First-principles data

Formula & Symmetry & Theory & Electronic density of states near the Fermi level (within about 0.4 eV) [states/eV per atom] \\
\hline
N3 Nb1 Ta1 V1 & No. 156 & revPBE & 0.145 \\